Computed values

We ran PBEsol on HSE06 geometries on substitutional Ru on the Al site ($\mathrm{Ru_{Al}}$) in alpha-aluminum oxide (charge state +1, total spin 1, approximate point group C1) and found that its net spin on all the Al atoms is 0.04 electrons, its net spin on all the O atoms is 0.55 electrons and its net spin on all the Ru atoms is 1.41 electrons.